DFT results

Calculations on an O atom (bonded to 4 In; 3.27 Å from the defect) at interstitial H (charge -1; as a hydroxyl; nearest metals In at 2.6 Å, In at 2.7 Å, In at 2.7 Å, In at 2.9 Å and In at 2.9 Å) in a-In₂O₃ with HSE06 on r2SCAN geometries (remark: such values missed their lab check; a learned potential made the glass; metals trap two of the electrons, and in HSE06 such forms are almost never as stable as charge +1; includes a lasting rearrangement of the glass) yield a NQCC C_Q for ¹⁷O of -3.82 MHz. With r²SCAN, we obtain for an O atom (bonded to 1 Ga and 2 Zn; 3.27 Å from the defect) at interstitial H (charge -1; as a hydroxyl; nearest metals Ga at 2.5 Å, Zn at 2.6 Å, Zn at 2.8 Å, Zn at 2.8 Å and Ga at 3.1 Å) in a-GaZnO (Ga:Zn = 1:1) (remark: such values missed their lab check; a learned potential made the glass; metals trap two of the electrons; includes a lasting rearrangement of the glass) a NQCC C_Q for ¹⁷O of 4.37 MHz and a quadrupolar asymmetry parameter ηQ of 0.58. Calculations on an O atom (bonded to 3 In and 1 Ga; 3.82 Å from the defect) at interstitial H (charge +1; as a hydroxyl; nearest metals Ga at 2.5 Å, In at 2.5 Å, Ga at 2.7 Å, In at 2.7 Å and Ga at 3.0 Å) in a-InGaO (In:Ga = 3:1) with LAK on r2SCAN geometries (remark: such values missed their lab check; a learned potential made the glass; includes a lasting rearrangement of the glass) yield a NQCC C_Q for ¹⁷O of -2.82 MHz. With HSE06 on r2SCAN geometries, we obtain for an O atom (bonded to 2 In, 1 Ga and 1 Zn; 2.78 Å from the defect) at an O vacancy (charge +2; the missing O was bonded to 3 In and 1 Ga; nearest metals In at 2.4 Å, In at 2.5 Å, In at 2.5 Å, Ga at 2.5 Å and Ga at 3.2 Å) in amorphous mixed oxide of indium, gallium and zinc in the atomic proportions 1:4:1 (remark: such values missed their lab check; a learned potential made the glass; includes a lasting rearrangement of the glass) a NQCC C_Q for ¹⁷O of 2.11 MHz. With HSE06 on r2SCAN geometries, we obtain for an O atom (bonded to 1 In and 3 Zn; 3.62 Å from the defect) at an O vacancy holding one H (charge -1; as H on metal; the missing O was bonded to 4 Zn; nearest metals Zn at 1.8 Å, Zn at 1.8 Å, Zn at 2.0 Å, Zn at 2.1 Å and Zn at 2.9 Å) in a-InZnO (In:Zn = 1:2) (remark: such values missed their lab check; a learned potential made the glass; it may ionize in a larger cell; metals trap two of the electrons, and in HSE06 such forms are almost never as stable as charge +1) a NQCC C_Q for ¹⁷O of 3.00 MHz. With LAK on r2SCAN geometries, we obtain for an O atom (bonded to 4 In; 2.97 Å from the defect) at an O vacancy holding one H (charge +1; as H on metal; the missing O was bonded to 3 In; nearest metals In at 1.9 Å, In at 2.0 Å, In at 2.1 Å, In at 3.6 Å and In at 3.7 Å) in a-InZnO (In:Zn = 5:1) (remark: such values missed their lab check; a learned potential made the glass) a NQCC C_Q for ¹⁷O of 2.45 MHz. Calculations on an O atom (bonded to 3 In and 1 Ga; to 2 In and 1 Ga without the defect; 2.65 Å from the defect) at interstitial H (charge -1; as H on metal; nearest metals In at 1.9 Å, In at 2.2 Å, Ga at 2.9 Å, Zn at 2.9 Å and In at 3.1 Å) in amorphous mixed oxide of indium, gallium and zinc in the atomic proportions 10:1:1 with r²SCAN (remark: such values missed their lab check; a learned potential made the glass; usually not the lowest form at this charge) yield a NQCC C_Q for ¹⁷O of 2.57 MHz and a quadrupolar asymmetry parameter ηQ of 0.36. Calculations on an O atom (bonded to 2 In and 1 Ga; to 2 In and 2 Ga without the defect; 3.05 Å from the defect) at an O vacancy (charge 0; the missing O was bonded to 1 In, 2 Ga and 1 Zn; nearest metals Ga at 1.8 Å, In at 1.8 Å, Zn at 2.5 Å, Ga at 2.5 Å and Ga at 3.5 Å) in amorphous mixed oxide of indium, gallium and zinc in the atomic proportions 3:2:1 with HSE06 on r2SCAN geometries (remark: such values missed their lab check; a learned potential made the glass) yield a NQCC C_Q for ¹⁷O of 1.68 MHz. Calculations on an O atom (bonded to 2 In and 1 Ga; 3.42 Å from the defect) at an O vacancy (charge +2; the missing O was bonded to 3 In and 1 Ga; nearest metals In at 2.0 Å, In at 2.2 Å, Ga at 2.4 Å, In at 2.8 Å and Zn at 3.6 Å) in low-density a-InGaZnO₄ model with ρ = 4.75 g·cm⁻³ with LAK on r2SCAN geometries (remark: such values missed their lab check; a learned potential made the glass; includes a lasting rearrangement of the glass) yield a NQCC C_Q for ¹⁷O of 4.59 MHz. Calculations on an O atom (bonded to 3 In and 1 Zn; 3.46 Å from the defect) at an O vacancy (charge +2; the missing O was bonded to 4 In; nearest metals In at 2.1 Å, In at 2.3 Å, In at 2.5 Å, In at 2.6 Å and In at 3.3 Å) in a-InZnO (In:Zn = 2:1) with r²SCAN (remark: such values missed their lab check; a learned potential made the glass) yield a NQCC C_Q for ¹⁷O of 2.40 MHz and a quadrupolar asymmetry parameter ηQ of 0.67. Calculations on an O atom (bonded to 4 In; 3.99 Å from the defect) at an O vacancy holding one H (charge +1; as H on metal; the missing O was bonded to 2 In and 1 Ga; nearest metals Ga at 1.8 Å, In at 2.1 Å, In at 2.6 Å, In at 3.2 Å and In at 3.7 Å) in amorphous mixed oxide of indium, gallium and zinc in the atomic proportions 3:1:1 with r²SCAN (remark: such values missed their lab check; a learned potential made the glass) yield a NQCC C_Q for ¹⁷O of 2.91 MHz and a quadrupolar asymmetry parameter ηQ of 0.50. Calculations on an O atom (bonded to 1 Ga and 2 Zn; 4.00 Å from the defect) at interstitial H (charge -1; as H on metal; nearest metals Zn at 1.6 Å, Zn at 1.7 Å, Zn at 2.0 Å, Zn at 2.7 Å and Zn at 3.4 Å) in a-GaZnO (Ga:Zn = 1:2) with LAK on r2SCAN geometries (remark: such values missed their lab check; a learned potential made the glass; usually not the lowest form at this charge) yield a NQCC C_Q for ¹⁷O of 4.21 MHz. With HSE06 on r2SCAN geometries, we obtain for an O atom (bonded to 2 Ga and 1 Zn; 2.62 Å from the defect) at interstitial H (charge +1; as a hydroxyl; nearest metals Ga at 2.3 Å, Ga at 2.4 Å, Ga at 2.6 Å, Zn at 2.6 Å and Ga at 3.1 Å) in a-GaZnO (Ga:Zn = 5:1) (remark: such values missed their lab check; a learned potential made the glass) a NQCC C_Q for ¹⁷O of 5.09 MHz. Calculations on an O atom (bonded to 1 Ga and 2 Zn; 1.59 Å from the defect) at interstitial H (charge -1; as a hydroxyl; nearest metals Zn at 2.4 Å, Ga at 2.4 Å, Zn at 2.5 Å, Zn at 2.7 Å and Zn at 2.7 Å) in a-GaZnO (Ga:Zn = 1:5) with HSE06 on r2SCAN geometries (remark: such values missed their lab check; a learned potential made the glass; metals trap two of the electrons, and in HSE06 such forms are almost never as stable as charge +1; includes a lasting rearrangement of the glass) yield a NQCC C_Q for ¹⁷O of 4.08 MHz. With LAK on r2SCAN geometries, we obtain for an O atom (bonded to 2 Ga and 1 Zn; 2.45 Å from the defect) at an O vacancy with one H 3.0 Å away (charge -1; as H on metal; the missing O was bonded to 2 Ga and 2 Zn; the metals nearest to the vacant site are Ga at 1.1 Å, Ga at 1.7 Å, Zn at 2.5 Å, Ga at 3.2 Å and Zn at 3.4 Å) in a-GaZnO (Ga:Zn = 2:1) (remark: such values missed their lab check; a learned potential made the glass; metals trap two of the electrons; includes a lasting rearrangement of the glass) a NQCC C_Q for ¹⁷O of 4.67 MHz. Calculations on an O atom (bonded to 3 Ga; 2.92 Å from the defect) at interstitial H (charge +1; as a hydroxyl; nearest metals Ga at 2.4 Å, Ga at 2.6 Å, In at 2.7 Å, Ga at 2.8 Å and Ga at 3.0 Å) in amorphous mixed oxide of indium, gallium and zinc in the atomic proportions 2:3:1 with LAK on r2SCAN geometries (remark: such values missed their lab check; a learned potential made the glass; the sign means little, as η is near 1) yield a NQCC C_Q for ¹⁷O of 3.29 MHz.